Simulation summary

c-Si, oxygen interstitial, charge 0, C2 symmetry, local vibrational mode: the highest of 2, an asymmetric Si-O-Si stretch by PBEsol at r²SCAN's lattice => ω_harm (64-site cell, 1 k-point) 1068 cm⁻¹
Q³ α-cristobalite SiO₂(101) surface (4.9 SiOH nm⁻²), band of the Si-O stretch of OH bonded to Si (mixed with the motion of the slab's own bonds; one mode per cell) at the reacting site after the step O-H* + Ru(EtCp)(dmpd) → O-Ru(EtCp)* + Hdmpd (dmpd = 2,4-dimethylpentadienyl), A_cell = 1.6 nm² by rev-vdW-DF2 (remark: such values missed their lab check in r2SCAN+rVV10; the product may have lower forms) => harm. freq. 892 cm⁻¹
(101̄0) face of beta-Si₃N₄ carrying 4.5 NH₂ sites and 4.5 NH sites per nm², band of the wag of NH2 bonded to Si (mixed with the motion of the slab's own bonds; Si-N stretch of NH2 bonded to Si; 6 modes per cell), A_cell = 1.3 nm² by HSE06-D3(BJ) (remark: such values missed their lab check in r2SCAN+rVV10; less sure, as it couples to atoms that were held) => intensity-weighted band center in the harmonic approximation 713 cm⁻¹